First-principles data

According to r²SCAN, YPdCu2 in Fm-3m (remark: doubtful: the cell and its end members may not have kept one structure) has an energy relative to the composition-weighted average of PdCu and YCu in their Pm-3m forms of -131.0 meV atom⁻¹.